Calculated properties

GaCaSrSi (Amm2) by r²SCAN -> 4s-projected electron count per Ga site in the occupied bands 1.4, Ga 4s-band center vs. EF (occupied states) -6.02 eV, 4p-projected electron count per Ga site in the occupied bands 2.9, Ga 4p-band center vs. EF (occupied states) -1.81 eV, 3p-projected electron count per Si site in the occupied bands 3.6, Si 3p-band center vs. EF (occupied states) -1.84 eV
RuZr6Sb2 (P-62m) by r²SCAN -> real part of the relative permittivity at 633 nm 0.95, imaginary part of the dielectric constant at a wavelength of 633 nm 21
K2DyBiS4 (P2/m) by HSE (remark: 4f levels left out) -> computed smallest direct band-gap energy Eg,dir 2.99 eV
Ba4Te3F2 (C2/m) by r2SCAN+rVV10 shifted to the HSE06 gap -> refractive index at 20° from [001] at a wavelength of 589 nm 2.33, refractive index nb at 589 nm 2.43, refractive index n at 52° from [100] (λ = 589 nm) 2.54